Simulation summary

According to HISS, the V(O)–Hf(In) complex in IGZO (space group P2/m) (with its cations ordered, on the In site with 6 O neighbours at a mean 2.19 Å and the O site with 1 Ga + 3 In neighbours at a mean 2.15 Å, net spin 0 μB at charge +3 and 1 μB at charge +2) (remark: one charge is never the lowest (negative U); the pair isn't bound at some charges; from an extrapolated curve; such values missed their lab check) has a relaxation energy in charge state +2, from the equilibrium geometry of charge state +3 of 1.03 eV and a Huang–Rhys factor for lattice relaxation after the charge-state change +3 → +2, evaluated in charge state +2 of 41.